Formula, Space group, Case, Method, Remark, Result, observed
Nb-doped (10^19.4 cm⁻³) MoTe2 alloyed with 15% MoSe2 and grown at 675 °C with an anion share of 0.1, -, -, VASP (PBEsol), -, decimal logarithm of the hole number density per cubic centimetre 19.19; supersaturation of the dopant -0.606 eV, -
cubic dimagnesium plumbide, Fm-3m, -, PBE, -, volumetric mass density 5.12 g/cc; E_compound − E_competing phases -1 meV/atom; cohesive energy 2.04 eV per atom; N(EF) 0.10 per eV per atom, density 5.1 g/cm³ (antifluorite)
CaCd2Sb2, P-3m1, face: (0 0 1), "a learned potential, on slabs that it relaxed and DFT didn't", -, "mean surface energy γ of the equilibrium morphology (slabs relaxed by ML force field, not by DFT) 0.49 J/m^2; Wulff area fraction of the main facet family from slabs relaxed with a machine-learning potential but not with DFT 85 %; equilibrium morphology flatness from MLFF-optimised slabs without DFT re-optimisation 1; Wulff shape elongation (MLIP-relaxed slabs, no DFT relaxation) 1; Wulff shape sphericity (MLIP-relaxed slabs, no DFT relaxation) 0.85; relative area of the {001} form in the equilibrium morphology (slabs optimised with a machine-learning force field, not by DFT) 14 %", -
tetragonal cadmium gallium sulfide, P-42m, -, HSE06+D3, -, calculated bandgap energy 3.00 eV, "CdGa2S4 (defect chalcopyrite, I-4): band gap 3.44 eV (298 K)"
monoclinic AgAuS2, P21/c, -, HSE06, -, calculated bandgap energy 0.52 eV, -
"solute Sn in host Cu (T = 300 °C, −0.8 GPa applied)", -, -, our DFT code (LDA), positive pressure is hydrostatic tension, solute–vacancy binding energy 0.461 eV; relaxation volume of the impurity atom 10.2 Å³; jump attempt frequency 3.41 THz; log10 of the solute diffusion coefficient in cm²/s -18.10, -
cubic ErCuHg2, F-43m, -, PBEsol, -, V/N 19.3 Å³/atom, -
Pt-terminated Pt/Pd bilayer supported on Ru(0001) at T = 110 °C, -, -, VASP (RPBE), -, d-band center -2.08 eV; E_exch with layer 2 (minimum) -0.05 eV; metal–adsorbate stretching frequency of CO adsorbed atop 479 cm-1; thermal desorption temperature 364 K; θ(CO) 0.25 ML, -
BaBiO2Cl, Cmcm, -, DD-r2SCANH with spin-orbit coupling, -, Eg^dir − Eg (DD-r2SCANH) 0.03 eV, -
BaRh2B2, Fddd, -, r²SCAN, -, ΔEf -0.54 eV per atom, -
rhombohedral lanthanum mononitride, R3m, -, BEEF-vdW, -, calculated direct band gap 0.93 eV, -
L21 ScCu2Ga, -, -, r²SCAN, -, volumetric mass density 6.97 g/cc; E_compound − E_competing phases 21 meV/atom; cohesive energy 4.06 eV per atom; N(EF) 0.32 per eV per atom, -